Calculated properties

Co8Mn3Si5 (No. 221) / r²SCAN, with independent particles / k_film(365 nm): 3.01 / real part of the film's complex refractive index at 365 nm: 3.25
Zn3Sc3O (No. 227) / r²SCAN, with independent particles / k_film(365 nm): 2.11 / real part of the film's complex refractive index at 365 nm: 2.50
CoFe6Si (No. 123) / r²SCAN, with independent particles / k_film(365 nm): 2.90 / real part of the film's complex refractive index at 365 nm: 2.38